compound	space group	case	theory	phonon frequency below which 50% of the heat is carried [cm⁻¹]	phonon frequency below which 90% of the heat is carried [cm⁻¹]
monoclinic Ba4Au2AsP	P2/m, no. 10	at 300 kelvin	r2SCAN+rVV10	31	73